clean α-Al$_{2}$O$_{3}$(0001) surface, ordered monolayer of the thiol C6H5F9S (R-SH → RS* + H*, R = 1H,1H,2H,2H-perfluorohexyl, H* on a surface anion), 1-molecule cell, 2.56 molecules/nm²
functional: rev-vdW-DF2
remark: not checked against measurements
grafting energy per molecule from the vapour onto the ungrafted surface (favourable when negative): -2.21 eV
ΔE$_{rxn}$ per unit area (vs uncoated surface + gas, negative if exothermic): -5.6 eV/nm²

uncoated Cu$_{2}$O(111) substrate, ordered monolayer of the alcohol C4H10O (R-OH → RO* + H*, R = butyl, H* on a surface anion), 1-molecule cell, 3.23 molecules/nm²
functional: r²SCAN+rVV10 on rev-vdW-DF2 geometries
remark: not checked against measurements; a non-stoichiometric surface may be more stable; protons moved, so the layer isn't quite the equation's product; includes a rearrangement of the surface
grafting energy per molecule from the vapour onto the ungrafted surface (favourable when negative): -1.59 eV

hydrogen-terminated silicon (111) surface with a single hydrogen atom on every outermost silicon atom, ordered monolayer of the alkyne C6H10 (Si-H* + R-C≡CH → Si-CH=CHR*, R = butyl), 2-molecule cell, 3.91 molecules/nm²
functional: r²SCAN+rVV10 on rev-vdW-DF2 geometries
remark: not checked against measurements
grafting energy per molecule from the vapour onto the ungrafted surface (favourable when negative): -2.38 eV

clean Cu(111), ordered monolayer of the amine C8H19N (R-NH2 → RNH2*, R = octyl), 1-molecule cell, 3.64 molecules/nm²
functional: r²SCAN+rVV10 on rev-vdW-DF2 geometries
remark: not checked against measurements
grafting energy per molecule from the vapour onto the ungrafted surface (favourable when negative): -1.40 eV
work function of the surface without the monolayer: 4.95 eV

($\bar{1}$11) face of bare monoclinic HfO$_{2}$, ordered monolayer of the amine C12H27N (R-NH2 → RNH2*, R = dodecyl), 1-molecule cell, 2.29 molecules/nm²
functional: optB88-vdW on rev-vdW-DF2 geometries
remark: not checked against measurements
grafting energy per molecule from the vapour onto the ungrafted surface (favourable when negative): -2.79 eV

clean Ta(110), ordered monolayer of the phosphonic acid C10H6F17O3P (R-PO(OH)2 → RPO3H* + ½ H2, R = 1H,1H,2H,2H-perfluorodecyl), 2-molecule cell, 3.72 molecules/nm²
functional: rev-vdW-DF2
remark: not checked against measurements
grafting energy per molecule from the vapour onto the ungrafted surface (favourable when negative): -3.50 eV
ΔE$_{rxn}$ per unit area (vs uncoated surface + gas, negative if exothermic): -13.0 eV/nm²
work function of the surface without the monolayer: 5.06 eV

bare Co(0001), ordered monolayer of the thiol C4H10S (R-SH → RS* + ½ H2, R = butyl), 4.76 molecules per nm², 1 per cell
functional: BEEF-vdW on rev-vdW-DF2 geometries
remark: not checked against measurements
grafting energy per molecule from the vapour onto the ungrafted surface (favourable when negative): -1.42 eV
work function of the surface without the monolayer: 5.13 eV

bare TiN(100), ordered monolayer of the carboxylic acid C5H10O2 (R-COOH → RCOO* + ½ H2, R = butyl), 3.74 molecules per nm², 1 per cell
functional: BEEF-vdW on rev-vdW-DF2 geometries
remark: not checked against measurements
grafting energy per molecule from the vapour onto the ungrafted surface (favourable when negative): -2.32 eV
work function of the surface without the monolayer: 3.15 eV

bare Ru(0001), ordered monolayer of the alkyne C14H26 (R-C≡CH → RCC* + ½ H2, R = dodecyl), 4.54 molecules per nm², 2 per cell
functional: optB88-vdW on rev-vdW-DF2 geometries
remark: not checked against measurements
grafting energy per molecule from the vapour onto the ungrafted surface (favourable when negative): -3.61 eV

clean W(110), ordered monolayer of the thiol C11H24OS (R-SH → RS* + ½ H2, R = 11-hydroxyundecyl), 1-molecule cell, 3.54 molecules/nm²
functional: BEEF-vdW on rev-vdW-DF2 geometries
remark: not checked against measurements
grafting energy per molecule from the vapour onto the ungrafted surface (favourable when negative): -2.94 eV
work function of the surface without the monolayer: 5.05 eV

(0001) plane of low quartz (α-SiO$_{2}$) with a silanol number of 9.7 OH/nm² (all geminal), ordered monolayer of the aminosilane C16H34F3NSi (O-H* + R-SiMe2(NMe2) → O-SiMe2R* + HNMe2, R = 12,12,12-trifluorododecyl), 2-molecule cell, 1.95 molecules/nm²
functional: BEEF-vdW on rev-vdW-DF2 geometries
remark: not checked against measurements
grafting energy per molecule from the vapour onto the ungrafted surface (favourable when negative): -1.27 eV

clean Mo(110), ordered monolayer of the phosphonic acid C18H39O3P (R-PO(OH)2 → RPO3H* + ½ H2, R = octadecyl), 1-molecule cell, 3.58 molecules/nm²
functional: optB88-vdW on rev-vdW-DF2 geometries
remark: not checked against measurements
grafting energy per molecule from the vapour onto the ungrafted surface (favourable when negative): -4.83 eV

anatase-type TiO$_{2}$ with a clean exposed (101) plane, ordered monolayer of the amine C10H6F17N (R-NH2 → RNH2*, R = 1H,1H,2H,2H-perfluorodecyl), 1-molecule cell, 2.58 molecules/nm²
functional: rev-vdW-DF2
remark: not checked against measurements
grafting energy per molecule from the vapour onto the ungrafted surface (favourable when negative): -1.94 eV
ΔE$_{rxn}$ per unit area (vs uncoated surface + gas, negative if exothermic): -5.0 eV/nm²

($\bar{1}$11) face of bare monoclinic ZrO$_{2}$, ordered monolayer of the amine C12H27N (R-NH2 → RNH2*, R = dodecyl), 2-molecule cell, 4.51 molecules/nm²
functional: BEEF-vdW on rev-vdW-DF2 geometries
remark: not checked against measurements
grafting energy per molecule from the vapour onto the ungrafted surface (favourable when negative): -1.26 eV

uncoated GaN(10$\bar{1}$0) substrate, ordered monolayer of the thiol C12H26S (R-SH → RS* + H*, R = dodecyl, H* on a surface anion), 2-molecule cell, 2.43 molecules/nm²
functional: optB88-vdW on rev-vdW-DF2 geometries
remark: not checked against measurements
grafting energy per molecule from the vapour onto the ungrafted surface (favourable when negative): -4.02 eV